Calculated properties

transition-state theory on r²SCAN+rVV10 predicts that the reaction Hf(MeCp)2Me(OMe) → C14H19HfO* + H* (by C-H scission; Hf(MeCp)2Me(OMe) = methoxo(methyl)bis(methylcyclopentadienyl)hafnium) on bare ruthenium(0001) (1.01 nm² cell, gas at 10 Pa) (remark: this method missed its lab check on sticking probabilities; crowded by its periodic images; other bonds change too; the adsorbed molecule has a nearly broken bond) has a base-10 logarithm of the per-site net rate in s⁻¹ at 150 °C, assuming no competing reactions of 4.1, a base-10 logarithm of the per-site net rate in s⁻¹ at 250 °C, assuming no competing reactions of 4.1, a base-10 logarithm of the per-site net rate in s⁻¹ at 350 °C, assuming no competing reactions of 4.0 and a base-10 logarithm of the per-site net rate in s⁻¹ at 450 °C, assuming no competing reactions of 4.0.
transition-state theory on r²SCAN+rVV10 predicts that the reaction O-H* + Hf(NMe2)4 → O-Hf(NMe2)3* + HNMe2 (Hf(NMe2)4 = tetrakis(dimethylamido)hafnium) at a full inhibitor layer of butyltrihydroxysilane (bound by Si(nBu)(OH)3 + OH* → SiC4H11O3* + H2O; 4.2 per nm²), less one molecule per cell, on amorphous HfO₂ surface with an OH density of 6.7 nm⁻² (1.19 nm² cell, gas at 10 Pa) (remark: not checked against measurements; one patch of a glass that a learned potential made; the inhibitors move aside, over an unknown barrier; the reference layer relaxed to a lower form; with estimated vibrations) has a log10 of the frequency factor for reaction of the adsorbed molecule in s⁻¹ at 250 °C of 9.9 and a base-10 logarithm of the unimolecular rate constant from the adsorbed state in s⁻¹ at 250 °C of -18.6.
transition-state theory on rev-vdW-DF2//r²SCAN+rVV10 predicts that the reaction Mo(cht)(CO)3 → Mo(cht)(CO)2* + CO* (Mo(cht)(CO)3 = tricarbonyl(cycloheptatriene)molybdenum) at a full inhibitor layer of butylphosphonic acid (bound by BuPO3H2 → PC4H10O3* + ½ H2; 5.4 per nm²) on bare tungsten(110) (1.48 nm² cell, gas at 10 Pa) (remark: not checked against measurements; a structure isn't fully relaxed; from a constrained structure, not a true saddle; with estimated vibrations) has a base-10 logarithm of the unimolecular rate constant from the adsorbed state in s⁻¹ at 250 °C of -74.5.
transition-state theory on r²SCAN+rVV10 gives the reaction Hf(OiPr)4 → Hf(OiPr)3* + OiPr* (Hf(OiPr)4 = tetraisopropoxohafnium) at a full inhibitor layer of acetic acid (bound by AcOH → C2H3O2* + ½ H2; 6.7 per nm²), less one molecule per cell, on bare copper(111) (1.48 nm² cell, gas at 10 Pa) (remark: not checked against measurements; the inhibitors move aside, over an unknown barrier; the product can fall back, so it assumes a further step that takes 1 s; with estimated vibrations) a base-10 logarithm of the per-site net rate in s⁻¹ at 150 °C, assuming no competing reactions of -14.0, a base-10 logarithm of the per-site net rate in s⁻¹ at 250 °C, assuming no competing reactions of -14.3 and a base-10 logarithm of the per-site net rate in s⁻¹ at 350 °C, assuming no competing reactions of -14.5.
r²SCAN+rVV10 gives bis(ethylcyclopentadienyl)ruthenium adsorbed on a full inhibitor layer of butylphosphonic acid (bound by BuPO3H2 + OH* → PC4H10O3* + H2O; 3.8 per nm²) on Ru(0001) surface covered by disordered RuO₂ with 3.8 OH/nm² (Ru native-oxide model) (1.57 nm² cell) (remark: one patch of a glass that a learned potential made) a d(H_mol···O_inh), shortest of 2.17 Å, a Δz of the precursor's Ru from the undisturbed layer's top heavy atom, positive above it of 0.9 Å and a q_Bader of the adsorbed molecule of 0.20 e.
transition-state theory on r²SCAN+rVV10 gives the reaction Mo(C6H6)* + H2 → Mo(H2)* + C6H6 (with further changes of bonds, with the co-reactant's H-H bond parted) on Si(100)-(2×1), with one H on each dimer atom, carrying the product of Mo(C6H6)2 → Mo(C6H6)* + C6H6 (1.18 nm² cell, gas at 10 Pa) (remark: not checked against measurements; a bond of the adsorbed molecule is much longer than in the gas; a lower path may exist; other bonds change too; the precursor's own reaction is doubtful; the products lie above the transition state; the reference surface isn't in its lowest form; the reference surface relaxed to a lower form; the saddle covers only an earlier part of the step) a log10 of the frequency factor for reaction of the adsorbed molecule in s⁻¹ at 250 °C of 14.9.
transition-state theory on rev-vdW-DF2//r²SCAN+rVV10 predicts that the reaction C5H13O2Si* + H2O → C5H14O3Si + H* at a full inhibitor layer of trimethoxy(propyl)silane (bound by Si(nPr)(OMe)3 + H* → SiC5H13O2* + CH4O; 1.8 per nm²) on TiN(111) covered by a complete O layer continuing the N sublattice, with H on one third of the O atoms (1.62 nm² cell, gas at 10 Pa) (remark: r2SCAN+rVV10 missed its lab check on layers' densities and losses; other bonds change too; with estimated vibrations) has a base-10 logarithm of the unimolecular rate constant from the adsorbed state in s⁻¹ at 250 °C of -12.1.
transition-state theory on r²SCAN+rVV10 gives the reaction [C6H5N]H* + InCp → [C6H5N]In* + CpH (InCp = (cyclopentadienyl)indium) at a full inhibitor layer of aniline (bound by aniline → C6H6N* + ½ H2; 2.6 per nm²) on bare molybdenum(110) (1.54 nm² cell, gas at 10 Pa) (remark: not checked against measurements; an unconfirmed saddle; with estimated vibrations) a kB T² d ln k/dT for the reaction from the adsorbed state at 250 °C of 1.52 eV, a log10 of the frequency factor for reaction of the adsorbed molecule in s⁻¹ at 250 °C of 12.1, a base-10 logarithm of the unimolecular rate constant from the adsorbed state in s⁻¹ at 250 °C of -2.5, a log10 of the reverse rate constant in s⁻¹ at 250 °C of 5.8 and a decadic logarithm of the reaction probability per incident molecule at 250 °C of -14.3.
rev-vdW-DF2//r²SCAN+rVV10 gives the reaction O-H* + AlMe2(OiPr) → O-AlMe2* + iPrOH (AlMe2(OiPr) = isopropoxodimethylaluminium) at a full inhibitor layer of aniline (bound by aniline + OH* → C6H6N* + H2O; 4.5 per nm²), less one molecule per cell, on amorphous Al₂O₃ surface with an OH density of 7.2 nm⁻² (1.11 nm² cell) (remark: not checked against measurements; one patch of a glass that a learned potential made; the slab has a lower form; the top may be a constrained point on the way into the layer) a transition-state energy referenced to the reactants at infinite separation of 0.41 eV and a TS energy on the inhibited surface relative to that on the uninhibited surface, each at its best site of 2.57 eV.
transition-state theory on HSE06-D3(BJ)//r²SCAN+rVV10 gives the reaction Mo(MeCp)(CO)2(NO) → Mo(MeCp)(CO)(NO)* + CO (Mo(MeCp)(CO)2(NO) = dicarbonyl(methylcyclopentadienyl)(nitrosyl)molybdenum) at a full inhibitor layer of acetic acid (bound by AcOH + OH* → C2H3O2* + H2O; 3.4 per nm²), less one molecule per cell, on amorphous SiO₂ surface with an OH density of 4.1 nm⁻² (1.45 nm² cell, gas at 10 Pa) (remark: not checked against measurements; an unconfirmed saddle; one patch of a glass that a learned potential made; the slab has a lower form; with estimated vibrations) a base-10 logarithm of the unimolecular rate constant from the adsorbed state in s⁻¹ at 250 °C of -5.5.
transition-state theory on r²SCAN+rVV10 predicts that the reaction HfCl4 → HfCl3* + Cl* at a full inhibitor layer of (dimethylamino)trimethylsilane (bound by SiMe3(NMe2) → SiC5H14N* + ½ H2; 2.0 per nm²), less one molecule per cell, on bare rhodium(111) (0.99 nm² cell, gas at 10 Pa) (remark: not checked against measurements; r2SCAN+rVV10's magnetism here may be an artefact; with estimated vibrations) has a kB T² d ln k/dT for the reaction from the adsorbed state at 250 °C of 0.31 eV, a log10 of the frequency factor for reaction of the adsorbed molecule in s⁻¹ at 250 °C of 13.1, a base-10 logarithm of the unimolecular rate constant from the adsorbed state in s⁻¹ at 250 °C of 10.1, a log10 of the reverse rate constant in s⁻¹ at 250 °C of 6.7 and a log10 of the site-normalised forward rate (s⁻¹) at 250 °C, reverse step neglected of 4.1.